Simulation summary

AlP (F-43m) at a substitutional Be doping level of 7.6×10²⁰ cm⁻³ (Al-site dopant fraction x = 3.12%), neutral dopants arranged periodically, fixed undoped r2SCAN cell, without spin-orbit interaction; HSE06 on r2SCAN geometries (remark: this method missed its lab check); m*h,opt 0.613 m₀; unscreened plasma frequency 1.31 eV
BAs (F-43m) with a substitutional beryllium concentration of 1.1×10²¹ cm⁻³ (3.12% of the boron sublattice), neutral dopants arranged periodically, fixed undoped r2SCAN cell, without spin-orbit interaction; r2SCAN (remark: the same calculation in HSE06 missed its lab check); m*h,opt 0.352 m₀; unscreened plasma frequency 2.11 eV
2H-MoS2:Ta (P63/mmc, [Ta] = 5.8×10²⁰ cm⁻³, 3.12% of Mo sites), bulk layered structure, periodically repeated neutral impurities, r2SCAN+rVV10 lattice of the pure host, spin-orbit coupling not included; HSE06 on r2SCAN+rVV10 geometries (remark: this method missed its lab check); m*h,opt 0.773 m₀; unscreened plasma frequency 1.01 eV
crystalline InAlP2 (P-4m2) with 3.4×10²⁰ cm⁻³ of Be impurities at 3.12% In-site occupancy, ordered alloy, neutral dopants in a periodic supercell, undoped r2SCAN lattice parameters, without SOC; LAK on r2SCAN geometries (remark: the same calculation in HSE06 missed its lab check); m*h,opt 0.644 m₀; unscreened plasma frequency 0.854 eV